Computed values

According to PET-OMat-S (machine-learned potential), InCuCoSb in Pmn21, orthorhombic has a mean atomic volume of 17.1 Å³ per atom. According to r2SCAN meta-GGA, a (10-10)-oriented Zn3PtSc3Si2 surface in P-62m, hexagonal (5.6 Å thick layer) has a workfunction of 3.51 eV. At the r2SCAN+SOC level, a neutral vacant iridium site (site 3 of 5) in Ir7Nb5 in Pmm2, orthorhombic (periodic cell with 24 atoms) shows an electronic density of states near the Fermi level (within about 0.4 eV) of 0.820 states/eV per atom. At the PBEsol+D3(BJ) level, a (11-20)-oriented Mg5CaAs4 surface in P-3m1, trigonal (4.3 Å thick layer) shows an IP of 4.65 eV. At the GGA-PBEsol level, BiAlS2 in P2/c, monoclinic shows a ΔEf of -0.82 eV/atom. At the r2SCAN meta-GGA level, Ga2Sc4O in I4/mmm, tetragonal shows a cell parameter a of 4.205 angstrom, a c-axis length of 14.63 angstrom, a density ρ of 4.306 g/cm³, a mean nearest-neighbor separation of 2.416 angstrom and a separation of the closest pair of atoms of 2.102 angstrom. At the r2SCAN0 level, a manganese atom occupying a zinc lattice site (site 1 of 2) in Zn2Cd3MgO6 in Cm, monoclinic (on 1 of 4 sublattice sites) shows a calculated occupied-unoccupied gap of 2.162 eV, a total spin magnetic moment of the cell of 5 μ_B and a maximum site-projected spin moment of 4.273 μ_B. At the DFT-LDA level, a (1 0 0)-oriented ordered Rb0.5Li0.5Cl surface in Cmcm, orthorhombic (4.1 Å thick layer) shows a conduction band minimum below the vacuum level of 2.10 eV. According to r2SCAN+D3(BJ), a 2D sheet of BiSbSeTe2 in R-3m, rhombohedral (1L nanosheet) has a ΔEf of -0.20 eV/atom. At the BEEF-vdW level, a (11-20)-oriented AlGaPd2Mg4 surface in P-6m2, hexagonal (10.9 Å thick layer) shows a workfunction of 4.35 eV. According to r2SCAN meta-GGA, a (1 0 0)-oriented Al2InPd8 surface in C2/m, monoclinic (6.4 Å thick layer) has an electronic density of states near the Fermi level (within about 0.2 eV) of 0.447 states/eV per atom. At the PET-OMAD-S (machine-learned potential) level, an yttrium atom occupying a lanthanum lattice site in Al3ZnPd4La2 in C222, orthorhombic (on 1 of 8 sublattice sites) (remark: doubtful: it relaxed to a cell whose proportions differ from the given one's by over 8%) shows a ΔE_sub of -0.08 eV.